Computed values

[r2SCAN with semicore states] amorphous Ga2O3, Ga atom (bonded to 4 O at 1.79 to 1.91 Å), defect-free, quenched sample 8 (remark: such values missed their lab check; a learned potential made the glass): ⁷¹Ga quadrupole coupling C_Q (eQV_zz/h) = 21.5 MHz
[LAK on r2SCAN geometries] amorphous In-Ga oxide (In:Ga = 1:5), Ga atom (bonded to 6 O at 1.93 to 2.04 Å), defect-free, quenched sample 7 (remark: such values missed their lab check; a learned potential made the glass): ⁷¹Ga quadrupole coupling C_Q (eQV_zz/h) = -4.0 MHz
[r2SCAN with semicore states] a-GaZnO (Ga:Zn = 2:1), Ga atom (bonded to 5 O at 1.84 to 2.05 Å), non-defective cell, melt-quench realization 5 (remark: such values missed their lab check; a learned potential made the glass): ⁷¹Ga quadrupole coupling C_Q (eQV_zz/h) = -23.0 MHz
[LAK on r2SCAN geometries] amorphous multicomponent oxide with In, Ga and Zn cations in a mole ratio of 1:4:1, Ga atom (bonded to 4 O; 3.19 Å from the defect) at an O vacancy (charge 0; the missing O was bonded to 1 In and 3 Ga; nearest metals Ga at 1.5 Å, Ga at 2.0 Å, Ga at 2.4 Å, In at 2.5 Å and Ga at 3.2 Å) (remark: such values missed their lab check; a learned potential made the glass): ⁷¹Ga quadrupole coupling C_Q (eQV_zz/h) = 16.7 MHz
[HSE06 on r2SCAN geometries] a-InGaO (In:Ga = 2:1), Ga atom (bonded to 5 O; 3.95 Å from the defect) at interstitial H (charge -1; as H on metal; nearest metals In at 1.8 Å, In at 2.0 Å, In at 3.0 Å, In at 3.4 Å and Ga at 3.5 Å) (remark: such values missed their lab check; a learned potential made the glass; usually not the lowest form at this charge; includes a lasting rearrangement of the glass): ⁷¹Ga quadrupole coupling C_Q (eQV_zz/h) = -7.9 MHz
[LAK on r2SCAN geometries] a-GaZnO (Ga:Zn = 5:1), Ga atom (bonded to 4 O; to 5 O without the defect; 3.73 Å from the defect) at an O vacancy with one H 3.9 Å away (charge +1; as H on metal; the missing O was bonded to 3 Ga; the metals nearest to the vacant site are Ga at 1.8 Å, Ga at 2.1 Å, Ga at 2.4 Å, Ga at 2.9 Å and Ga at 3.2 Å) (remark: such values missed their lab check; a learned potential made the glass): ⁷¹Ga quadrupole coupling C_Q (eQV_zz/h) = 15.7 MHz
[r²SCAN] InGaZnO4 in the amorphous phase, Ga atom (bonded to 4 O; 3.26 Å from the defect) at an O vacancy holding one H (charge -1; as H on metal; the missing O was bonded to 1 In, 2 Ga and 1 Zn; nearest metals Zn at 1.9 Å, Ga at 1.9 Å, In at 2.5 Å, Ga at 2.9 Å and Ga at 3.1 Å) (remark: such values missed their lab check; a learned potential made the glass; it may ionize in a larger cell; metals trap two of the electrons, and in HSE06 such forms are almost never as stable as charge +1; includes a lasting rearrangement of the glass; the sign means little, as η is near 1): ⁷¹Ga quadrupole coupling C_Q (eQV_zz/h) = -8.3 MHz, η_Q = 0.97
[r²SCAN] a-InGaO (In:Ga = 1:2), Ga atom (bonded to 4 O; 3.94 Å from the defect) at interstitial H (charge +1; as a hydroxyl; nearest metals Ga at 2.2 Å, Ga at 2.4 Å, Ga at 2.7 Å, Ga at 2.7 Å and Ga at 2.8 Å) (remark: such values missed their lab check; a learned potential made the glass; includes a lasting rearrangement of the glass): ⁷¹Ga quadrupole coupling C_Q (eQV_zz/h) = 21.4 MHz, η_Q = 0.43
[LAK on r2SCAN geometries] amorphous In-Ga-Zn oxide (In:Ga:Zn = 2:3:1), Ga atom (bonded to 5 O; 3.97 Å from the defect) at interstitial H (charge +1; as a hydroxyl; nearest metals Ga at 2.5 Å, Zn at 2.6 Å, Zn at 2.8 Å, In at 2.9 Å and In at 2.9 Å) (remark: such values missed their lab check; a learned potential made the glass; the sign means little, as η is near 1): ⁷¹Ga quadrupole coupling C_Q (eQV_zz/h) = 17.9 MHz
[r2SCAN with semicore states] amorphous multicomponent oxide with In, Ga and Zn cations in a mole ratio of 1:3:2, Ga atom (bonded to 4 O at 1.79 to 1.88 Å), non-defective cell, melt-quench realization 6 (remark: such values missed their lab check; a learned potential made the glass): ⁷¹Ga quadrupole coupling C_Q (eQV_zz/h) = 20.5 MHz
[r²SCAN] amorphous multicomponent oxide with In, Ga and Zn cations in a mole ratio of 3:2:1, Ga atom (bonded to 4 O; 3.67 Å from the defect) at an O vacancy holding one H (charge -1; as H on metal; the missing O was bonded to 1 In, 1 Ga and 1 Zn; nearest metals In at 1.9 Å, Ga at 2.0 Å, Zn at 2.4 Å, In at 2.5 Å and Ga at 3.0 Å) (remark: such values missed their lab check; a learned potential made the glass; it may ionize in a larger cell; metals trap two of the electrons, and in HSE06 such forms are almost never as stable as charge +1; includes a lasting rearrangement of the glass): ⁷¹Ga quadrupole coupling C_Q (eQV_zz/h) = -15.7 MHz, η_Q = 0.37
[HSE06 on r2SCAN geometries] amorphous multicomponent oxide with In, Ga and Zn cations in a mole ratio of 1:2:1, Ga atom (bonded to 5 O; 3.86 Å from the defect) at an O vacancy with two H 2.2 and 4.7 Å away (charge +2; as one H on metal and a hydroxyl; the missing O was bonded to 2 In, 1 Ga and 1 Zn; the metals nearest to the vacant site are Zn at 2.0 Å, Ga at 2.1 Å, In at 2.5 Å, In at 2.9 Å and Ga at 3.2 Å) (remark: such values missed their lab check; a learned potential made the glass): ⁷¹Ga quadrupole coupling C_Q (eQV_zz/h) = -12.6 MHz
[HSE06 on r2SCAN geometries] a-GaZnO (Ga:Zn = 1:5), Ga atom (neighbours O at 1.82, 1.82, 1.83 and 1.93 Å; nearest metal Zn at 3.04 Å; 2.48 Å from the defect) at interstitial H (charge +1; as a hydroxyl; nearest metals Ga at 2.5 Å, Zn at 2.6 Å, Zn at 2.9 Å, Zn at 2.9 Å and Zn at 3.0 Å) (remark: such values missed their lab check; a learned potential made the glass): ⁷¹Ga quadrupole coupling C_Q (eQV_zz/h) = 19.3 MHz, η_Q = 0.74
[r²SCAN] a-InGaO (In:Ga = 1:1), Ga atom (bonded to 6 O; 3.48 Å from the defect) at interstitial H (charge -1; as H on metal; nearest metals In at 1.8 Å, In at 2.1 Å, In at 3.1 Å, Ga at 3.3 Å and Ga at 3.3 Å) (remark: such values missed their lab check; a learned potential made the glass; usually not the lowest form at this charge; includes a lasting rearrangement of the glass): ⁷¹Ga quadrupole coupling C_Q (eQV_zz/h) = -16.3 MHz, η_Q = 0.14
[LAK on r2SCAN geometries] amorphous Ga-Zn oxide (Ga:Zn = 1:1), Ga atom (bonded to 4 O; 3.81 Å from the defect) at an O vacancy holding one H (charge -1; as H on metal; the missing O was bonded to 2 Ga and 1 Zn; nearest metals Ga at 1.2 Å, Ga at 1.8 Å, Zn at 2.1 Å, Ga at 3.4 Å and Ga at 3.7 Å) (remark: such values missed their lab check; a learned potential made the glass; metals trap two of the electrons): ⁷¹Ga quadrupole coupling C_Q (eQV_zz/h) = 14.9 MHz
[r²SCAN] amorphous multicomponent oxide with In, Ga and Zn cations in a mole ratio of 1:3:6, Ga atom (bonded to 4 O; 3.74 Å from the defect) at interstitial H (charge +1; as a hydroxyl; nearest metals Zn at 2.4 Å, Zn at 2.4 Å, Zn at 2.6 Å, Ga at 2.8 Å and Zn at 2.8 Å) (remark: such values missed their lab check; a learned potential made the glass; includes a lasting rearrangement of the glass): ⁷¹Ga quadrupole coupling C_Q (eQV_zz/h) = -11.8 MHz, η_Q = 0.51